Calculated properties

PBEsol run on I4 Se1 Tl2 [I4/mmm, tetragonal] (remark: without LO-TO splitting) finished: highest zone-center phonon frequency = 150 cm⁻¹
PBEsol run on Ga2 Se1 Te2 [Cc, monoclinic] (remark: without LO-TO splitting) finished: highest zone-center phonon frequency = 266 cm⁻¹
PBEsol run on Al2 Ca3 O6 [I4/mmm, tetragonal] (remark: without LO-TO splitting) finished: highest zone-center phonon frequency = 760 cm⁻¹
MACE-MPA-0+D3(BJ) (machine-learned potential) run on Cl6 Mg1 V2 [C2/m, monoclinic] (remark: not the ground state; without LO-TO splitting) finished: highest zone-center phonon frequency = 323 cm⁻¹
PBEsol run on Al1 Nb1 O7 Sc2 [Cm, monoclinic] (remark: without LO-TO splitting) finished: highest zone-center phonon frequency = 959 cm⁻¹
PBEsol run on Au4 Cu4 Sn1 [I4/m, tetragonal] (remark: without LO-TO splitting) finished: highest zone-center phonon frequency = 239 cm⁻¹
MACE-MPA-0 (machine-learned potential) run on Ga4 Rh5 Ta1 [P4/mmm, tetragonal] (remark: without LO-TO splitting) finished: highest zone-center phonon frequency = 215 cm⁻¹
SevenNet-l3i5 (machine-learned potential) run on Nb5 W4 [I4/mmm, tetragonal] (remark: without LO-TO splitting) finished: highest zone-center phonon frequency = 187 cm⁻¹
PBEsol run on As1 C2 Hf4 Sb1 [P-6m2, hexagonal] (remark: without LO-TO splitting) finished: highest zone-center phonon frequency = 565 cm⁻¹
PBEsol run on Ag1 Au2 Co1 In1 [P3m1, trigonal] (remark: without LO-TO splitting) finished: highest zone-center phonon frequency = 217 cm⁻¹
PET-OMAD-S (machine-learned potential) run on La2 Rh2 Zn1 [C2/c, monoclinic] (remark: without LO-TO splitting) finished: highest zone-center phonon frequency = 213 cm⁻¹
PET-OMat-S (machine-learned potential) run on HfAuAl [P-6m2] (remark: without LO-TO splitting) finished: highest zone-center phonon frequency = 317 cm⁻¹
MACE-MPA-0 (machine-learned potential) run on Pd3 Pt4 Ru1 [I4/mmm, tetragonal] (remark: without LO-TO splitting) finished: highest zone-center phonon frequency = 192 cm⁻¹
PET-OMat-S (machine-learned potential) run on Fe2 Ga1 Ni1 [I4/mmm, tetragonal] (remark: without LO-TO splitting) finished: highest zone-center phonon frequency = 277 cm⁻¹
PET-OMat-S (machine-learned potential) run on C1 Ir1 V2 [P6_3/mmc, hexagonal] (remark: without LO-TO splitting) finished: highest zone-center phonon frequency = 722 cm⁻¹
MACE-MPA-0 (machine-learned potential) run on Ti5MnIr6 [P2/m] (remark: not the ground state; without LO-TO splitting) finished: highest zone-center phonon frequency = 338 cm⁻¹
PBEsol run on Co1 Ga3 Ge2 La3 [P-62m, hexagonal] (remark: without LO-TO splitting) finished: highest zone-center phonon frequency = 188 cm⁻¹
MACE-MPA-0 (machine-learned potential) run on As1 Cu1 Zr4 [P4/mcc, tetragonal] (remark: without LO-TO splitting) finished: highest zone-center phonon frequency = 201 cm⁻¹
PBEsol run on Co3 Mo1 Si5 [P3m1, trigonal] (remark: without LO-TO splitting) finished: highest zone-center phonon frequency = 405 cm⁻¹
MACE-MPA-0 (machine-learned potential) run on Co1 Fe3 Ta2 [P6_3/mmc, hexagonal] (remark: without LO-TO splitting) finished: highest zone-center phonon frequency = 276 cm⁻¹
PBEsol run on Cu2 P1 S4 [I-42m, tetragonal] (remark: without LO-TO splitting) finished: highest zone-center phonon frequency = 505 cm⁻¹
PET-OMat-S (machine-learned potential) run on Ge1 Nb1 Ni1 [I4/mmm, tetragonal] (remark: without LO-TO splitting) finished: highest zone-center phonon frequency = 292 cm⁻¹
PBEsol run on Al1 Co1 Fe4 [P4/mmm, tetragonal] (remark: without LO-TO splitting) finished: highest zone-center phonon frequency = 344 cm⁻¹
MACE-MPA-0 (machine-learned potential) run on ZnAlAsSe [R3m] (remark: without LO-TO splitting) finished: highest zone-center phonon frequency = 345 cm⁻¹
SevenNet-l3i5 (machine-learned potential) run on La2CoSi [R3m] (remark: doubtful: it relaxed to a cell whose proportions differ from the given one's by over 8%; without LO-TO splitting) finished: highest zone-center phonon frequency = 296 cm⁻¹
PET-OMat-S (machine-learned potential) run on Mo1 O4 Ta1 [I4_1md, tetragonal] (remark: doubtful: it relaxed to a cell whose proportions differ from the given one's by over 8%; without LO-TO splitting) finished: highest zone-center phonon frequency = 797 cm⁻¹
MEAM (force field) run on Fe7 Pt6 [R-3m, rhombohedral] (remark: without LO-TO splitting) finished: highest zone-center phonon frequency = 409 cm⁻¹
PET-MAD-S 1.6 (machine-learned potential) run on Cs1 F6 Li1 Ti1 [P312, trigonal] (remark: without LO-TO splitting) finished: highest zone-center phonon frequency = 602 cm⁻¹
PET-OMat-S (machine-learned potential) run on Nb2NiAl3 [P63/mmc] (remark: without LO-TO splitting) finished: highest zone-center phonon frequency = 516 cm⁻¹
Stillinger-Weber (force field) run on Hg1 S3 Zn2 [P2_1, monoclinic] (remark: without LO-TO splitting) finished: highest zone-center phonon frequency = 459 cm⁻¹
PET-MAD-S 1.6 (machine-learned potential) run on Pd7 Rh2 [P-31m, trigonal] (remark: without LO-TO splitting) finished: highest zone-center phonon frequency = 208 cm⁻¹
PBEsol run on SnPtGe [F-43m] (remark: without LO-TO splitting) finished: highest zone-center phonon frequency = 159 cm⁻¹